1. Y(C2H3O2)2(H2O)5⁺ (aq), tricapped trigonal prismatic, singlet, ligand bound by 4 carboxyl O; ligand, in any protonation state: acetate: ωB97M-V/SMD//B3LYP-D4 with no outer waters intrinsic atomic orbital charge on Y 1.41 e, mean intrinsic atomic orbital charge per acetate ligand -0.61 e, mean intrinsic atomic orbital charge per water ligand 0.16 e, intrinsic atomic orbital charge on the most positive H 0.430 e